DFT results

We ran r2SCAN+D3(BJ) on an As_Ge center in Hf3GeCN in P-3m1 (1 in 6) and found that its substitution energy is -0.3 eV.
When MgBeHg8S4Se6 in C2 is calculated with DFT-PBEsol (remark: doubtful: it relaxed to a cell whose proportions differ from the given one's by over 8%), the volume is 26 Å^3/atom.
When a Ge_Al center in Al4P3As in I-42m (1 in 16) is calculated with DFT-r2SCAN, the lattice parameter a is 5.538 Å, the unit-cell edge length c is 11.00 Å, the mean dopant-site bond length (CN = 4) is 2.437 Å and the volumetric strain based on volume per atom is 0.168 %.
We ran optB86b-vdW on TaIr3Al2 intermetallic in P4/mmm and found that its near-Fermi-level density of states (DOS, window half-width ≈ 0.4 eV) is 0.303 states/eV per atom.
We ran DFT (LDA) on the (110) surface of Hf5CoZn4 in P4/mmm (9.1 Å film) and found that its calculated band gap E_g is 0.0 eV.
When the (11-20) facet of chromium aluminum fluoride (CrAlF6) in R-3 (12.4 Å film) is calculated with DFT-r2SCAN, the magnetic moment per atom is 0.4 Bohr magnetons per atom.
When the (100) facet of cesium gold hydride (Cs2AuH5) in I4mm (9.3 Å film) is calculated with DFT-HSE06, the surface energy γ is 0.1 J m-2.
We ran DFT-r2SCAN on a neutral F interstitial in ZrSSe in Pnma (24-atom cell) and found that its calculated largest eigenvalue gap in the neighborhood of the Fermi level is 0.932 eV and its calculated E_gap (HOMO-LUMO) is 0.000 eV. In the lab, ZrSSe (P-3m1) shows a band gap of 1.46 eV (single crystal, n-type, approximate).
When InAl3P3As in C2 is calculated with r2SCAN+D4, the calculated largest eigenvalue gap in the neighborhood of the Fermi level is 1.254 eV and the calculated E_gap (HOMO-LUMO) is 1.254 eV.
We ran PET-OMat-S (machine-learned potential) on the (010) facet of In3GaP3Sb in Amm2 (20.9 Å film) and found that its surface energy γ is 0.6 J m-2.
We ran r2SCAN+SOC on the (101) surface of Zr4PtSi in P4/mcc (8.3 Å film) and found that its work function Φ is 3.6 eV.
When AgPtCu10 in I4/mmm is calculated with EAM (force field), the K_0 is 107 GPa.